## Al2 Ga3 N2 P1 Sb2 in Cm
DFT-HSE06 results
remark: doubtful: it includes the strain energy of another functional's geometry
E_mix (ref. Ga₃Al₂N₂P₃ and Ga₃Al₂N₂Sb₃, both Cm): 45.69 meV per atom